Simulation summary

DFT (r2SCAN) predicts that monoclinic RbSO2F (rubidium fluorosulfite) [Cm] has a net magnetization of 0.0 μB per atom.